First-principles data

Crystal; Case; Functional; Remark; Result
amorphous ternary oxide containing indium and gallium in a mole ratio of 2 to 1; "O atom (bonded to 1 In and 2 Ga; 3.55 Å from the defect) at interstitial H (charge -1; as a hydroxyl; nearest metals Ga at 2.4 Å, In at 2.5 Å, In at 2.6 Å, In at 2.6 Å and In at 2.9 Å)"; LAK on r2SCAN geometries; "such values missed their lab check; a learned potential made the glass; it may ionize in a larger cell; metals trap two of the electrons, and in HSE06 such forms are almost never as stable as charge +1"; ¹⁷O quadrupolar coupling constant C_Q 4.33 MHz
amorphous ternary oxide containing gallium and zinc in a mole ratio of 5 to 1; "O atom (bonded to 2 Ga and 1 Zn; 3.44 Å from the defect) at two interstitial H from a split H2 (charge 0; as one H on metal and a hydroxyl; the metals nearest to either H are Ga at 1.6 Å, Ga at 2.4 Å, Ga at 2.5 Å, Zn at 2.8 Å and Ga at 3.0 Å)"; DFT-r2SCAN; "such values missed their lab check; a learned potential made the glass"; "¹⁷O quadrupolar coupling constant C_Q 5.46 MHz; asymmetry parameter η of the electric field gradient tensor 0.43"
amorphous In-Ga-Zn oxide (In:Ga:Zn = 1:1:2); "O atom (bonded to 2 In and 1 Zn; 2.88 Å from the defect) at two interstitial H from a split H2 (charge 0; as one H on metal and a hydroxyl; the metals nearest to either H are Zn at 1.6 Å, Zn at 2.5 Å, In at 2.6 Å, In at 2.6 Å and In at 2.8 Å)"; HSE06 on r2SCAN geometries; "such values missed their lab check; a learned potential made the glass"; ¹⁷O quadrupolar coupling constant C_Q 6.40 MHz
glassy In2O3; "O atom (bonded to 4 In; 3.45 Å from the defect) at an O vacancy (charge 0; the missing O was bonded to 4 In; nearest metals In at 1.7 Å, In at 2.0 Å, In at 2.3 Å, In at 2.7 Å and In at 3.4 Å)"; LAK on r2SCAN geometries; "such values missed their lab check; a learned potential made the glass; the sign means little, as η is near 1"; ¹⁷O quadrupolar coupling constant C_Q 1.22 MHz
amorphous ternary oxide containing indium and zinc in a mole ratio of 1 to 1; "O atom (bonded to 1 In and 3 Zn; 3.28 Å from the defect) at interstitial H (charge -1; as H on metal; nearest metals Zn at 1.7 Å, Zn at 1.7 Å, Zn at 2.1 Å, In at 3.4 Å and Zn at 3.5 Å)"; DFT-r2SCAN; "such values missed their lab check; a learned potential made the glass; usually not the lowest form at this charge; includes a lasting rearrangement of the glass"; "¹⁷O quadrupolar coupling constant C_Q 3.01 MHz; asymmetry parameter η of the electric field gradient tensor 0.13"
amorphous mixed oxide of indium, gallium and zinc in the atomic proportions 4:1:1; "O atom (bonded to 2 In and 1 Zn; 3.12 Å from the defect) at an O vacancy holding one H (charge +1; as H on metal; the missing O was bonded to 3 In and 1 Zn; nearest metals In at 2.2 Å, In at 2.3 Å, Zn at 2.5 Å, In at 2.6 Å and Ga at 3.3 Å)"; DFT-r2SCAN; "such values missed their lab check; a learned potential made the glass"; "¹⁷O quadrupolar coupling constant C_Q 5.40 MHz; asymmetry parameter η of the electric field gradient tensor 0.55"
amorphous ternary oxide containing indium and gallium in a mole ratio of 3 to 1; "O atom (bonded to 1 In and 2 Ga; 3.89 Å from the defect) at an O vacancy with one H 3.7 Å away (charge -1; as H on metal; the missing O was bonded to 2 In and 1 Ga; the metals nearest to the vacant site are In at 2.0 Å, In at 2.0 Å, In at 3.4 Å, In at 3.4 Å and In at 3.5 Å)"; HSE06 on r2SCAN geometries; "such values missed their lab check; a learned potential made the glass; metals trap two of the electrons, and in HSE06 such forms are almost never as stable as charge +1"; ¹⁷O quadrupolar coupling constant C_Q 5.20 MHz
amorphous ternary oxide containing gallium and zinc in a mole ratio of 1 to 5; "O atom (bonded to 4 Zn; 3.96 Å from the defect) at interstitial H (charge -1; as a hydroxyl; nearest metals Ga at 2.4 Å, Zn at 2.6 Å, Zn at 2.7 Å, Zn at 2.8 Å and Zn at 2.8 Å)"; LAK on r2SCAN geometries; "such values missed their lab check; a learned potential made the glass; metals trap two of the electrons, and in HSE06 such forms are almost never as stable as charge +1; includes a lasting rearrangement of the glass"; ¹⁷O quadrupolar coupling constant C_Q 1.74 MHz
amorphous ternary oxide containing indium and gallium in a mole ratio of 1 to 2; "O atom (bonded to 2 In and 1 Ga; 2.91 Å from the defect) at an O vacancy holding two H (charge +2; as one H on metal and a hydroxyl; the missing O was bonded to 2 In and 1 Ga; nearest metals Ga at 1.9 Å, In at 2.7 Å, Ga at 3.0 Å, Ga at 3.2 Å and In at 3.4 Å)"; HSE06 on r2SCAN geometries; "such values missed their lab check; a learned potential made the glass"; ¹⁷O quadrupolar coupling constant C_Q 6.17 MHz
amorphous mixed oxide of indium, gallium and zinc in the atomic proportions 1:2:1; "O atom (bonded to 1 In and 2 Ga; 3.81 Å from the defect) at an O vacancy (charge +2; the missing O was bonded to 2 Ga and 1 Zn; nearest metals Zn at 2.1 Å, Ga at 2.3 Å, Ga at 2.9 Å, Ga at 3.0 Å and Zn at 3.7 Å)"; HSE06 on r2SCAN geometries; "such values missed their lab check; a learned potential made the glass"; ¹⁷O quadrupolar coupling constant C_Q 6.08 MHz
amorphous mixed oxide of indium, gallium and zinc in the atomic proportions 3:2:1; "O atom (bonded to 1 In and 3 Zn; 3.98 Å from the defect) at interstitial H (charge +1; as a hydroxyl; nearest metals In at 2.6 Å, In at 2.6 Å, Ga at 2.6 Å, Ga at 2.7 Å and In at 3.0 Å)"; DFT-r2SCAN; "such values missed their lab check; a learned potential made the glass"; "¹⁷O quadrupolar coupling constant C_Q -1.94 MHz; asymmetry parameter η of the electric field gradient tensor 0.78"
amorphous In-Ga oxide (In:Ga = 1:5); O atom (bonded to 3 Ga at 1.83 to 1.95 Å), defect-free, quenched sample 5; LAK on r2SCAN geometries; "such values missed their lab check; a learned potential made the glass"; ¹⁷O quadrupolar coupling constant C_Q 4.54 MHz
amorphous ternary oxide containing indium and zinc in a mole ratio of 1 to 2; "O atom (bonded to 4 Zn; 3.10 Å from the defect) at an O vacancy (charge 0; the missing O was bonded to 4 Zn; nearest metals Zn at 1.4 Å, Zn at 1.6 Å, Zn at 1.7 Å, Zn at 2.3 Å and Zn at 3.1 Å)"; HSE06 on r2SCAN geometries; "such values missed their lab check; a learned potential made the glass"; ¹⁷O quadrupolar coupling constant C_Q -1.65 MHz
amorphous mixed oxide of indium, gallium and zinc in the atomic proportions 1:1:4; "O atom (bonded to 1 In and 2 Zn; 3.32 Å from the defect) at an O vacancy holding one H (charge -1; as H on metal; the missing O was bonded to 1 In and 2 Zn; nearest metals Zn at 1.6 Å, Zn at 1.8 Å, In at 1.8 Å, In at 2.8 Å and Zn at 2.8 Å)"; DFT-r2SCAN; "such values missed their lab check; a learned potential made the glass; metals trap two of the electrons, and in HSE06 such forms are almost never as stable as charge +1; the sign means little, as η is near 1"; "¹⁷O quadrupolar coupling constant C_Q -3.81 MHz; asymmetry parameter η of the electric field gradient tensor 0.91"
amorphous In-Ga-Zn oxide (In:Ga:Zn = 2:1:1); "O atom (bonded to 2 Ga and 2 Zn; 3.63 Å from the defect) at interstitial H (charge +1; as a hydroxyl; nearest metals Ga at 2.4 Å, Ga at 2.6 Å, Ga at 2.8 Å, In at 3.1 Å and Zn at 3.1 Å)"; LAK on r2SCAN geometries; "such values missed their lab check; a learned potential made the glass"; ¹⁷O quadrupolar coupling constant C_Q -3.04 MHz
amorphous ternary oxide containing gallium and zinc in a mole ratio of 1 to 2; "O atom (bonded to 1 Ga and 2 Zn; to 1 Ga and 3 Zn without the defect; 2.65 Å from the defect) at an O vacancy (charge 0; the missing O was bonded to 3 Ga; nearest metals Ga at 1.4 Å, Ga at 1.7 Å, Ga at 2.4 Å, Zn at 3.4 Å and Zn at 3.7 Å)"; DFT-r2SCAN; "such values missed their lab check; a learned potential made the glass; includes a lasting rearrangement of the glass"; "¹⁷O quadrupolar coupling constant C_Q 5.73 MHz; asymmetry parameter η of the electric field gradient tensor 0.35"
amorphous ternary oxide containing gallium and zinc in a mole ratio of 1 to 1; O atom (bonded to 1 Ga and 3 Zn at 1.82 to 2.11 Å), quenched structure 5, no defects; LAK on r2SCAN geometries; "such values missed their lab check; a learned potential made the glass"; ¹⁷O quadrupolar coupling constant C_Q -2.48 MHz
amorphous mixed oxide of indium, gallium and zinc in the atomic proportions 3:1:1; "O atom (bonded to 2 In, 1 Ga and 1 Zn; 3.79 Å from the defect) at interstitial H (charge +1; as a hydroxyl; nearest metals In at 2.5 Å, Ga at 2.6 Å, In at 2.7 Å, In at 2.7 Å and In at 2.7 Å)"; DFT-r2SCAN; "such values missed their lab check; a learned potential made the glass"; "¹⁷O quadrupolar coupling constant C_Q -4.16 MHz; asymmetry parameter η of the electric field gradient tensor 0.42"
amorphous In-Zn oxide (In:Zn = 5:1); "O atom (bonded to 3 In; 3.42 Å from the defect) at interstitial H (charge -1; as a hydroxyl; nearest metals In at 2.6 Å, In at 2.6 Å, In at 2.7 Å, Zn at 2.9 Å and In at 2.9 Å)"; LAK on r2SCAN geometries; "such values missed their lab check; a learned potential made the glass; it may ionize in a larger cell; metals trap two of the electrons, and in HSE06 such forms are almost never as stable as charge +1; includes a lasting rearrangement of the glass"; ¹⁷O quadrupolar coupling constant C_Q 3.23 MHz
amorphous In-Ga-Zn oxide (In:Ga:Zn = 1:4:1); O atom (bonded to 3 Ga at 1.81 to 2.08 Å), defect-free, quenched sample 6; LAK on r2SCAN geometries; "such values missed their lab check; a learned potential made the glass"; ¹⁷O quadrupolar coupling constant C_Q 4.65 MHz
amorphous ternary oxide containing indium and zinc in a mole ratio of 1 to 5; "O atom (bonded to 4 Zn; 3.73 Å from the defect) at interstitial H (charge -1; as a hydroxyl; nearest metals Zn at 2.5 Å, Zn at 2.5 Å, Zn at 2.5 Å, Zn at 2.6 Å and Zn at 3.1 Å)"; DFT-r2SCAN; "such values missed their lab check; a learned potential made the glass; it may ionize in a larger cell; metals trap two of the electrons, and in HSE06 such forms are almost never as stable as charge +1"; "¹⁷O quadrupolar coupling constant C_Q 3.06 MHz; asymmetry parameter η of the electric field gradient tensor 0.23"
amorphous In-Ga-Zn oxide (In:Ga:Zn = 2:3:1); "O atom (bonded to 1 In and 2 Ga; 2.94 Å from the defect) at an O vacancy holding one H (charge -1; as H on metal; the missing O was bonded to 3 In; nearest metals In at 1.8 Å, In at 2.3 Å, In at 2.5 Å, Zn at 2.9 Å and Ga at 3.0 Å)"; HSE06 on r2SCAN geometries; "such values missed their lab check; a learned potential made the glass; metals trap two of the electrons, and in HSE06 such forms are almost never as stable as charge +1"; ¹⁷O quadrupolar coupling constant C_Q 6.19 MHz
amorphous In-Ga-Zn oxide (In:Ga:Zn = 1:3:2); O atom (bonded to 2 Ga and 1 Zn at 1.83 to 1.96 Å), defect-free, quenched sample 8; r2SCAN with semicore states; "such values missed their lab check; a learned potential made the glass"; ¹⁷O quadrupolar coupling constant C_Q 5.95 MHz
amorphous In-Ga-Zn oxide (In:Ga:Zn = 2:1:2); "O atom (bonded to 2 In and 1 Zn; 3.36 Å from the defect) at interstitial H (charge +1; as a hydroxyl; nearest metals In at 2.6 Å, In at 2.7 Å, Ga at 2.7 Å, In at 2.8 Å and In at 3.0 Å)"; LAK on r2SCAN geometries; "such values missed their lab check; a learned potential made the glass"; ¹⁷O quadrupolar coupling constant C_Q 4.58 MHz